Simulation summary

r²SCAN+rVV10 run on clean TiN(100) surface, GaCl3 adsorbed on a full inhibitor layer of butanethiol (bound by BuSH → C4H9S* + ½ H2; 5.6 per nm²), less one molecule per cell,, surface cell area 1.78 nm² (remark: the reference layer relaxed to a lower form) finished: shortest distance from the molecule's Ga to an inhibitor's H = 2.35 Å, height of the precursor's Ga above the undisturbed layer's top heavy atom = 1.4 Å, net Bader charge of the adsorbed molecule = -0.02 e
transition-state theory on ωB97M-V//r²SCAN+rVV10 run on non-crystalline HfO2 with 6.7 surface OH groups per square nanometer, reaction O-[C3H9Si]* + LaCp3 → O-La(C5H5)2* + [C3H9Si]C5H5 (LaCp3 = tris(cyclopentadienyl)lanthanum) at a full inhibitor layer of (dimethylamino)trimethylsilane (bound by SiMe3(NMe2) + H* → SiC3H9* + C2H7N; 2.5 per nm²), less one molecule per cell,, 1.19 nm² supercell, gas pressure 10 Pa (remark: not checked against measurements; a spectator ligand has slipped on or left its metal; one patch of a glass that a learned potential made; with estimated vibrations) finished: log10 of the rate constant of the reaction from the adsorbed state in s⁻¹ (250 °C) = -12.6